With transition-state theory on HSE06-D3(BJ)//r²SCAN+rVV10, we obtain for the reaction APTES → SiC9H23NO3* (in which the surface's N-Si bond parts; APTES = (3-aminopropyl)triethoxysilane) on amorphous Si$_{3}$N$_{4}$ film surface with NH$_{2}$ and NH site densities of 4.3 and 4.3 nm⁻², respectively (surface cell area 1.16 nm², p = 10 Pa) (remark: r2SCAN+rVV10 missed its lab check on sticking probabilities; crowded by its periodic images; its edge-sharing tetrahedra may be unusually reactive; one patch of a glass that a learned potential made; other bonds change too; the product can fall back, so it assumes a further step that takes 1 s; the slab has a lower form) a log10 of the net rate per site in s⁻¹, ignoring competing reactions (350 °C) of -4.3 and a log10 of the net rate per site in s⁻¹, ignoring competing reactions (450 °C) of -5.8.
Calculations on dicobalt hexacarbonyl tert-butylacetylene adsorbed on a full inhibitor layer of (dimethylamino)trimethylsilane (bound by SiMe3(NMe2) → SiC5H14N* + ½ H2; 1.9 per nm²), less one molecule per cell, on bare Ru(0001) (1.57 nm² cell, gas at 10 Pa) with transition-state theory on rev-vdW-DF2//r²SCAN+rVV10 (remark: not checked against measurements; with estimated vibrations) yield a log10 of the equilibrium fractional coverage by the intact molecule, ignoring reactions (250 °C) of 0.0.
With r²SCAN+rVV10, we obtain for the reaction C3H7O* + H2 → iPrOH + H* at a full inhibitor layer of isopropanol (bound by iPrOH → C3H7O* + ½ H2; 4.0 per nm²) on bare (110) face of tungsten (1.48 nm² supercell) (remark: this method missed its lab check on layers' densities and losses; a barrierless path may exist; a higher saddle may lie on the way) a transition-state energy (relative to the separated reactants) of 0.30 eV and a largest barrier from a minimum on the path itself of 1.78 eV.
Calculations on the reaction O-H* + Hf(NO3)4 → O-Hf(NO3)3* + HNO3 at a full inhibitor layer of aniline (bound by aniline + OH* → C6H6N* + H2O; 4.2 per nm²), less one molecule per cell, on amorphous HfO$_{2}$ surface bearing 6.7 OH groups per nm² (1.19 nm² supercell) with rev-vdW-DF2//r²SCAN+rVV10 (remark: not checked against measurements; from a constrained structure, not a true saddle; one patch of a glass that a learned potential made) yield a transition-state energy (relative to the separated reactants) of -0.06 eV, an activation barrier (from the adsorbed state) of 0.56 eV and a shift of the transition-state energy by the inhibitor (inhibited less uninhibited surface, each at its best site) of 1.08 eV.
With r²SCAN+rVV10, we obtain for the reaction RuO4 → RuO4* (between the inhibitors) at a full inhibitor layer of octylphosphonic acid (bound by OctPO3H2 → PC8H18O3* + ½ H2; 5.4 per nm²), less one molecule per cell, on bare Cu(111) (1.48 nm² cell) (remark: not checked against measurements; the inhibitors move aside, over an unknown barrier; the reference layer relaxed to a lower form; the top may be a constrained point on the way into the layer) a transition-state energy (relative to the separated reactants) of -0.30 eV and an activation barrier (from the adsorbed state) of 0.31 eV.
With transition-state theory on rev-vdW-DF2//r²SCAN+rVV10, we obtain for MoF6 adsorbed on TiN(111), with a full layer of NH in the places of the next N (0.93 nm² cell, gas at 10 Pa) (remark: not checked against measurements; crowded by its periodic images; the adsorbed molecule is an ion) a log10 of the equilibrium fractional coverage by the intact molecule, ignoring reactions (250 °C) of 0.0.
With r²SCAN+rVV10, we obtain for the reaction MoO2Cl2 → MoOCl2* + O* at a full inhibitor layer of octylphosphonic acid (bound by OctPO3H2 → PC8H18O3* + ½ H2; 5.9 per nm²) on bare Mo(110) (1.54 nm² cell) (remark: not checked against measurements; a structure isn't fully relaxed; from a constrained structure, not a true saddle; the inhibitors move aside, over an unknown barrier) a transition-state energy (relative to the separated reactants) of 3.34 eV, an activation barrier (from the adsorbed state) of 3.94 eV and a shift of the transition-state energy by the inhibitor (inhibited less uninhibited surface, each at its best site) of 8.50 eV.
With optB88-vdW//r²SCAN+rVV10, we obtain for dicarbonyl(methylcyclopentadienyl)(nitrosyl)molybdenum adsorbed on a full inhibitor layer of bis(dimethylamino)dimethylsilane (bound by SiMe2(NMe2)2 + H* → SiC4H12N* + C2H7N; 2.1 per nm²), less one molecule per cell, on amorphous SiO$_{2}$ surface bearing 4.1 OH groups per nm² (1.45 nm² supercell) (remark: not checked against measurements; one patch of a glass that a learned potential made; the reference layer relaxed to a lower form; the slab has a lower form) a molecular adsorption energy (negative if bound) of -1.01 eV.
Calculations on WOCl4 adsorbed on a full inhibitor layer of aniline (bound by aniline + OH* → C6H6N* + H2O; 4.5 per nm²) on amorphous Al$_{2}$O$_{3}$ surface bearing 7.2 OH groups per nm² (1.11 nm² supercell) with r²SCAN+rVV10 (remark: not checked against measurements; one patch of a glass that a learned potential made; the slab has a lower form) yield a molecular adsorption energy (negative if bound) of -0.52 eV.